According to DFT-r2SCAN, ZnO (+1.6% equibiaxial strain in (10-10)) has an elastic strain energy of 3.681 meV atom⁻¹ and a mean biaxial stress (tension positive) of 3.180 GPa.
At the optB88-vdW level, Ge2Sn4Se5Te (P3m1, no. 156) (-1.5% equibiaxial strain in (11-20)) shows an elastic strain energy of 3.136 meV atom⁻¹ and a mean biaxial stress (tension positive) of -1.211 GPa.
At the DFT (LDA) level, In4Al2NSbAs4 (Pm) (+1% uniaxial strain along [100]) shows an elastic strain energy of 0.618 meV atom⁻¹ and a uniaxial tensile stress (negative in compression) of 0.838 GPa.
According to DFT-r2SCAN, orthorhombic WO3 (Pbcn, no. 60) (uniaxial [100] strain of -1%) has an elastic strain energy of -0.153 meV atom⁻¹ and a uniaxial tensile stress (negative in compression) of 0.318 GPa.